Simulation summary

## diamond cubic silicon [Fd3̄m], substitutional Co, charge -1, spin 1, about Cs symmetry, nucleus: Si with 4 Si at 2.34 to 2.36 Å, 5.93 Å from the atom with the most spin
DFT-HSE06 results
N↑ − N↓ in the atom's Voronoi cell: 0.013 electrons
Ns↑ − Ns↓ in the atom's PAW sphere: 0.002 electrons
integrated p spin density inside the atomic PAW sphere: 0.005 electrons

## O vacancy in the vicinity of the a-InGa₃Zn₂O₈/a-HfO₂ interface, 1.4 Å from interface 1 in a-InGa₃Zn₂O₈, coordinated by 2 Ga and 1 Hf
DFT-HSE06 results
remark: one site in one model
total spin magnetization in charge state +2: 0.00 μ_B
minimum Ga–Ga distance across the vacancy (q = +2): 3.18 Å